First-principles data

* 2H-AlN, Hf_Al center, charge -1, spin 1, about Cs symmetry, nucleus: Al with 4 N at 1.81 to 1.90 Å, 3.24 Å from the atom with the most spin, mean of 2 alike: DD-PBE0 on HSE06 geometries (remark: the ground state is unsure) net unpaired spin inside the atomic Voronoi polyhedron 0.020 electrons